We ran GGA-PBE on Co₂Cd₂N in Cmmm (remark: not the ground state) and found that its ΔHf is 0.37 eV/atom.
We ran GGA-PBE on Li2FBr in Pmmn and found that its ΔHf is -2.13 eV/atom.
We ran GGA-PBEsol on ordered Hf₀.₂₅Zr₀.₇₅O₂ in C222 (remark: doubtful: it includes the strain energy of another functional's geometry) and found that its ΔHf is -3.51 eV/atom.
We ran TPSS on CrBrCl in P4/nmm (remark: doubtful: it includes the strain energy of another functional's geometry) and found that its ΔHf is -0.42 eV/atom.